{"formula": "amorphous SiO2 with 4.1 OH per nm²", "case": "etch step (*O)2SiF(OH) + HF(g) + H2O(g) → (*O)SiF2(OH) + *OH + H2O(g) (HF breaking the Si-O back bond, with H2O as the proton's relay), at a site where one Si atom starts bonded to F at 1.59, O at 1.59, O at 1.61, O at 1.63 Å, 1.45 nm² cell", "xc": "transition-state theory on ωB97M-V//r2SCAN+rVV10", "remark": "r2SCAN+rVV10 missed its lab check on barriers; one patch of a glass that a learned potential made; one site of one small amorphous model; the products lie above the transition state; the reference surface relaxed to a lower form; the surface is metastable, as it has a lower form", "log10 of the kinetic constant in s⁻¹ for going from an intermediate over the transition state at 25 °C": 8.1, "log10 of the kinetic constant in s⁻¹ for going from an intermediate over the transition state at 250 °C": 10.8, "log10 of the kinetic constant in s⁻¹ for going from an intermediate over the transition state at 600 °C": 12.3}
{"formula": "otherwise H-passivated Si(001)-2×1 surface", "case": "reaction SiH3CH3(g) → SiH2CH3* + H* (dissociative adsorption) at the two atoms of one dimer (bare Si and bare Si), 2.36 nm² slab cell", "xc": "transition-state theory on r2SCAN+rVV10", "remark": "this method missed its lab check on barriers", "log10 k (s⁻¹) for barrier crossing from the adsorbed state, 800 °C": 10.9, "log10 k (s⁻¹) for barrier crossing from the adsorbed state, 1000 °C": 11.1}
{"formula": "H-covered Si(001)-2×1", "case": "reaction Ge2H6(g) + H* → GeH3* + GeH4(g) (exchange with a surface group; the molecule's Ge atom gives one of its own H atoms to the leaving group, and takes the surface's) at a surface Ge atom next to Si, 2.36 nm² cell", "xc": "transition-state theory on ωB97M-V//r2SCAN+rVV10", "remark": "not checked against measurements", "log10 k (s⁻¹) for barrier crossing from the adsorbed state, 800 °C": 5.5, "log10 k (s⁻¹) for barrier crossing from the adsorbed state, 1000 °C": 6.9}